DFT results

Crystal & Case & Theory & Mean length of its N-Ga bonds to the surface before the kick [angstrom] & N–H distance inside the group before the recoil kick [angstrom] & Total Bader charge of the group before recoil [e] & Bader effective charge of the struck nitrogen atom before momentum transfer [e] & avg. Bader charge (bonded Ga neighbors, pre-kick) [e] \\
\hline
GaN(10$\bar{1}$0):F,H (F on each top Ga, H on each top N) & recoil ejection of NH from the surface, kick along the outward normal to the group NH as a whole, which has 3 N-Ga bonds to the surface and whose N lies 1.60 Å below the highest atom, 0.99 nm² cell at 0 K & DFT (r2SCAN) & 1.94 & 1.03 & -1.02 & -1.52 & 1.67 \\